formula; symmetry; system; method; result
HfZrO4; P21/c; (001) surface, 10.8 Å film; PBE; "average nearest-neighbor distance 2.019 Å; vertical distance between the film's topmost and bottommost nuclei 9.638 Å; shortest interatomic contact 1.962 Å"
TiVO₄; #31; (100) surface plane, 5.6 Å slab; PBEsol; "average nearest-neighbor distance 1.770 Å; vertical distance between the film's topmost and bottommost nuclei 5.006 Å; shortest interatomic contact 1.740 Å"
Rh2O3(II)-type In₂O₃; -; (010) surface plane, 8.4 Å slab; PBE; "average nearest-neighbor distance 2.122 Å; vertical distance between the film's topmost and bottommost nuclei 7.814 Å; shortest interatomic contact 2.032 Å"
CdSnSb₂; #156; (11-20) surface plane, 6.9 Å slab; PBEsol; "average nearest-neighbor distance 2.788 Å; vertical distance between the film's topmost and bottommost nuclei 5.238 Å; shortest interatomic contact 2.744 Å"
sinoite (Si₂N₂O); -; (010) surface plane, 11.1 Å slab; r²SCAN; "average nearest-neighbor distance 1.646 Å; vertical distance between the film's topmost and bottommost nuclei 9.680 Å; shortest interatomic contact 1.599 Å"
TiPdSi₂; #31; (100) surface plane, 3.9 Å slab; PBE; "average nearest-neighbor distance 2.484 Å; vertical distance between the film's topmost and bottommost nuclei 2.361 Å; shortest interatomic contact 2.469 Å"
GaAlN₂; -; thin film exposing the (11-20) face, about 8 Å thick, with indium in place of the outermost gallium; PBE; "average nearest-neighbor distance 1.895 Å; thickness t measured between outermost atomic centres 6.657 Å; distance from a substituent to the closest unsubstituted atom of the slab 2.093 Å"
ThGeO4; I41/a; (001) surface, 11.5 Å film; r²SCAN; "average nearest-neighbor distance 1.864 Å; vertical distance between the film's topmost and bottommost nuclei 10.35 Å; shortest interatomic contact 1.752 Å"
InAl2P3; Imm2; (100) surface, 7.9 Å film; r²SCAN; "average nearest-neighbor distance 2.365 Å; vertical distance between the film's topmost and bottommost nuclei 6.459 Å; shortest interatomic contact 2.313 Å"
Ti₄HgPbC₂; #187; (11-20) surface plane, 7.8 Å slab; PBEsol; "average nearest-neighbor distance 2.257 Å; vertical distance between the film's topmost and bottommost nuclei 6.972 Å; shortest interatomic contact 1.978 Å"
wurtzite BeO; P63mc; (10-10) surface, 9.3 Å film; PBEsol; "average nearest-neighbor distance 1.586 Å; vertical distance between the film's topmost and bottommost nuclei 7.703 Å; shortest interatomic contact 1.501 Å"
TiMo; Cmmm; (100) surface, 6.4 Å film; PBE; "average nearest-neighbor distance 2.586 Å; vertical distance between the film's topmost and bottommost nuclei 4.677 Å; shortest interatomic contact 2.581 Å"
BaSi₂; -; thin film exposing the (11-20) face, about 10 Å thick, with strontium in place of the outermost barium; LDA; "average nearest-neighbor distance 2.699 Å; thickness t measured between outermost atomic centres 8.334 Å; distance from a substituent to the closest unsubstituted atom of the slab 3.403 Å"
Ni3Sn; P63/mmc; (0001) surface, 8.5 Å film; PBE; "average nearest-neighbor distance 2.547 Å; vertical distance between the film's topmost and bottommost nuclei 6.759 Å; shortest interatomic contact 2.515 Å"
Cd3HgSeTe3; R3m; (11-20) surface, 11.3 Å film; PBEsol; "average nearest-neighbor distance 2.720 Å; vertical distance between the film's topmost and bottommost nuclei 9.737 Å; shortest interatomic contact 2.586 Å"
HfZr₂N₃; #164; (10-10) surface plane, 11.0 Å slab; LDA; "average nearest-neighbor distance 2.153 Å; vertical distance between the film's topmost and bottommost nuclei 9.764 Å; shortest interatomic contact 2.007 Å"